We ran LAK ΔSCF on r²SCAN geometries on a W atom (bonded to 2 O at 2.07 to 2.20 Å and 6 W at 2.52 to 3.19 Å; 2.1 Å from the defect's centre; in the electrode's outer plane that the polarization points away from) at an O vacancy (1.4 Å outside the electrode's outer plane that the polarization points away from) in a stack of orthorhombic Hf0.5Zr0.5O2 between W(001) electrodes with 6.0 more O per nm² (remark: atoms' shifts narrowly missed their lab check; one small model of the interface; the stack has a lower, rebuilt form; atoms move off their sites; the defect has rebonded away from its first site) and found that its EB(W 4f, with defect) − EB(W 4f, same atom without defect) is -0.13 eV. We ran LAK ΔSCF on r²SCAN geometries on a W atom (bonded to 1 O at 2.31 Å and 10 W at 2.58 to 3.25 Å; bonded to the added O; 2.2 Å into the electrode from the electrode's outer plane) at interstitial O (2.5 Å into the electrode from the electrode's outer plane) in a stack of monoclinic HfO2(010) between W(110) electrodes (remark: atoms' shifts narrowly missed their lab check; one small model of the interface) and found that its EB(W 4f, with defect) − EB(W 4f, same atom without defect) is 0.30 eV. We ran r²SCAN ΔSCF on a W atom (bonded to 1 O at 2.16 Å, 1 Si at 2.61 Å and 8 W at 2.65 to 3.25 Å; 2.0 Å from the defect's centre; in the electrode's outer plane) at an O vacancy (1.7 Å into the amorphous SiO2 from the electrode's outer plane) in a stack of a-SiO₂ between two W(110) contacts (1.8 extra O/nm²) (remark: atoms' shifts narrowly missed their lab check; one small model of the interface; the stack has a lower, rebuilt form) and found that its EB(W 4f, with defect) − EB(W 4f, same atom without defect) is -0.29 eV.